* amorphous InGaZnO4, Ga atom (bonded to 5 O; 3.84 Å from the defect) at an O vacancy holding one H (charge +1; as H on metal; the missing O was bonded to 3 In and 1 Zn; nearest metals Zn at 1.8 Å, In at 2.1 Å, In at 2.4 Å, In at 2.5 Å and Ga at 3.6 Å): DFT (r2SCAN) (remark: such values missed their lab check; a learned potential made the glass; the sign means little, as η is near 1) nuclear quadrupole coupling constant C_Q of ⁷¹Ga 15.1 MHz, η (EFG) 0.93